## WTaMoCo5 in Cm
DFT (LDA) results
density of states within about 0.2 eV of the Fermi energy: 0.990 states/eV per atom